Simulation summary

At the r2SCAN level, Ba3La [P-6m2, No. 187] (at the lattice parameters of Ba3Sr) (remark: doubtful) shows an ab-plane electron-phonon resistivity at 300 K of 224.1 μΩ cm, a phonon resistivity ρph parallel to c at T = 300 K of 271.7 μΩ cm, an electron-phonon coupling strength λ of 0.843 and an electron mean free path λ (300 K) of 1.846 nm. According to PBEsol, ZrNi2Si2 [I4/mmm, No. 139] has an ab-plane electron-phonon resistivity at 300 K of 15.41 μΩ cm, a phonon resistivity ρph parallel to c at T = 300 K of 8.601 μΩ cm, an electron-phonon coupling strength λ of 0.281 and an electron mean free path λ (300 K) of 8.667 nm. At the r2SCAN level, TiAgZnCd [P4mm, No. 99] (at the lattice parameters of TiAgZnIn) shows an ab-plane electron-phonon resistivity at 300 K of 20.40 μΩ cm, a phonon resistivity ρph parallel to c at T = 300 K of 23.90 μΩ cm, an electron-phonon coupling strength λ of 0.377 and an electron mean free path λ (300 K) of 5.559 nm. At the r2SCAN level, NaBaTa2O6 [P4/mmm, No. 123] shows an ab-plane electron-phonon resistivity at 300 K of 14.63 μΩ cm, a phonon resistivity ρph parallel to c at T = 300 K of 13.65 μΩ cm, an electron-phonon coupling strength λ of 0.199 and an electron mean free path λ (300 K) of 15.80 nm. According to r2SCAN, CaPdN [P4_2/mmc, No. 131] has an ab-plane electron-phonon resistivity at 300 K of 4.248 μΩ cm, a phonon resistivity ρph parallel to c at T = 300 K of 116.3 μΩ cm, an electron-phonon coupling strength λ of 0.121 and an electron mean free path λ (300 K) of 22.61 nm. According to r2SCAN, Ru2CuNi [P4mm, No. 99] (at the lattice parameters of Ru2PtNi) has an ab-plane electron-phonon resistivity at 300 K of 16.59 μΩ cm, a phonon resistivity ρph parallel to c at T = 300 K of 24.48 μΩ cm, an electron-phonon coupling strength λ of 0.513 and an electron mean free path λ (300 K) of 4.042 nm. According to r2SCAN, SrAlSi [I41md] has an ab-plane electron-phonon resistivity at 300 K of 66.34 μΩ cm, a phonon resistivity ρph parallel to c at T = 300 K of 80.10 μΩ cm, an electron-phonon coupling strength λ of 0.822 and an electron mean free path λ (300 K) of 3.057 nm. At the r2SCAN level, YHf2 [R-3m, No. 166] shows an ab-plane electron-phonon resistivity at 300 K of 78.51 μΩ cm, a phonon resistivity ρph parallel to c at T = 300 K of 93.37 μΩ cm, an electron-phonon coupling strength λ of 0.893 and an electron mean free path λ (300 K) of 2.485 nm. According to r2SCAN, MgLaRu2Ge2 [P4mm, No. 99] has an ab-plane electron-phonon resistivity at 300 K of 58.24 μΩ cm, a phonon resistivity ρph parallel to c at T = 300 K of 63.29 μΩ cm, an electron-phonon coupling strength λ of 0.376 and an electron mean free path λ (300 K) of 4.842 nm. At the r2SCAN level, YAuIn5 [P4/mmm] shows an ab-plane electron-phonon resistivity at 300 K of 19.47 μΩ cm, a phonon resistivity ρph parallel to c at T = 300 K of 29.73 μΩ cm, an electron-phonon coupling strength λ of 0.602 and an electron mean free path λ (300 K) of 7.050 nm. According to PBEsol, W2Ru3Al3 [P-6m2, No. 187] (at the lattice parameters of W2Ru3Ir3) has an ab-plane electron-phonon resistivity at 300 K of 63.76 μΩ cm, a phonon resistivity ρph parallel to c at T = 300 K of 19.52 μΩ cm, an electron-phonon coupling strength λ of 0.686 and an electron mean free path λ (300 K) of 3.766 nm. According to r2SCAN, Lu2SnN [R-3m] has an ab-plane electron-phonon resistivity at 300 K of 16.71 μΩ cm, a phonon resistivity ρph parallel to c at T = 300 K of 65.06 μΩ cm, an electron-phonon coupling strength λ of 0.284 and an electron mean free path λ (300 K) of 10.21 nm.